Computed values

CaMgSi (calcium magnesium silicide) [Pnma, orthorhombic], neutral Mg-on-Si antisite defect, 24-atom cell, from the pure elements by DFT (PBEsol) -> formation energy 2.22 eV
indium gallium aluminum nitride (InGa$_{4}$AlN$_{6}$) [Cm, monoclinic], neutral O interstitial, 36-atom cell, from the pure elements by DFT (PBEsol) -> formation energy 1.24 eV
hexagonal Li3Sb [P63/mmc], neutral Li-on-Sb antisite, 24-atom cell, Sb-rich by DFT (PBEsol) -> formation energy 4.70 eV
LuScSi$_{2}$O$_{7}$ [C2, monoclinic], neutral O-site vacancy (site 4 of 4), 33-atom cell, from the pure elements by DFT (PBEsol) -> formation energy 5.94 eV
lutetium thallium selenide (LuTlSe$_{2}$) [R$\bar{3}$m, rhombohedral], neutral Se-site vacancy, 28-atom cell, from the pure elements by DFT (r2SCAN) -> formation energy 4.11 eV
indium gallium aluminum arsenide (InGaAlAs$_{3}$) [Pmm2, orthorhombic], neutral Ga-site vacancy, 24-atom cell, from the pure elements by DFT (PBEsol) (remark: doubtful: it includes the strain energy of another functional's geometry) -> formation energy 2.97 eV
Si$_{3}$CGe$_{2}$ [P3m1, trigonal], neutral C-site vacancy (4-fold site), 36-atom cell, from the pure elements by DFT (r2SCAN) (remark: doubtful: it includes the strain energy of another functional's geometry) -> formation energy -1.23 eV
Na2CdPb [F-43m], neutral Pb-on-Cd antisite, 32-atom cell, from the pure elements by PBE+D3(BJ) (remark: doubtful: it includes the strain energy of another functional's geometry) -> formation energy 0.44 eV